Calculated properties

formula  space group  case  method  remark  classical hole capture barrier at charge -1 from the configuration coordinate diagram [eV]
monoclinic HfO2  P21/c  Ba on Hf's site next to interstitial H, net spin 1 μB at charge 0 and 0 μB at charge -1, in a metastable form at charge -1  DD-r2SCAN  one charge is never the lowest (negative U); the host also self-traps holes; from an extrapolated curve; such barriers missed their lab check, and real ones can be far lower  0.09